DFT results

At the r2SCAN level, the V_Rh⁰ defect (next to 10 Rh and 2 Ru) in Rh₇Ru (Fm-3m) (supercell size: 32 atoms) shows a mean outward shift of the defect site's first shell of neighbours of -0.018 Å and a largest shift of a host atom of 0.029 Å.
At the r2SCAN level, ScY₂Mg(110) surface (P4/mmm) (film thickness 12.4 Å) shows a surface energy of 1.03 J/m².
At the HSE03 level, NiPd₃PtFe₅(110) surface (P4mm) (film thickness 5.6 Å) shows a density of states within about 0.2 eV of the Fermi level of 0.332 states/eV per atom, a spin polarisation near the Fermi level of -33.98 % and a largest spin moment on one atom of 3.600 μB.
According to LDA, PbCs₂Cl₂At₂(100) surface (I4/mmm) (film thickness 5.7 Å) has an electron affinity of 2.96 eV.
According to HSE06, a neutral O vacancy (site 6 of 8) in HfSn2GeO8 (Cm) (36-atom cell, from the pure elements) has a formation energy of 5.21 eV.
According to PET-OMat-S (machine-learned potential), Ga₅Al₃P₄As₄ (P-1) has a volume of 18.3 Å³ per atom.
At the LDA level, the Pb_In defect (site 4 of 5) in AlIn₅As₃Sb₃ (Pm) (on 1 of 10 sublattice sites) (remark: doubtful: it includes the strain energy of another functional's geometry) shows a substitution energy of 0.87 eV.
According to EAM (force field), CuPt₂Co (I4/mmm) has a volume of 12.8 Å³ per atom.